DFT results

r2SCAN+rVV10 run on W (110), bare, MoCl5 adsorbed on a full inhibitor layer of (dimethylamino)trimethylsilane (bound by SiMe3(NMe2) → SiC5H14N* + ½ H2; 2.0 per nm²), less one molecule per cell,, A = 1.48 nm² per cell finished: closest approach of the molecule's Cl to any surface W atom = 2.44 Å, closest approach of the molecule's Mo to any surface W atom = 2.66 Å, Δz of the precursor's Mo from the undisturbed layer's top heavy atom, positive above it = -2.6 Å, adsorbate net charge from Bader analysis = -1.93 e